Calculated properties

r²SCAN+U gives orthorhombic Mn2 Na4 O5 (Fddd) (temperature: 600 K) an ω at 50% κph accumulation of 95 cm-1 and an ω at 90% κph accumulation of 242 cm-1.